Simulation summary

an extra B atom in amorphous TiN, in one cell, at the highest saddle of the easiest endless path, with nearby atoms N 1.37, Ti 2.05, Ti 2.07, Ti 2.14 Å away
functional: r2SCAN
remark: a learned potential made the glass
B imaginary frequency, lowest of 3 modes, frozen-host approximation: 50 cm-1
B local vibrational mode (LVM) frequency (middle of three, fixed host): 799 cm-1
B vibrational frequency (frozen host, highest of three modes): 1060 cm-1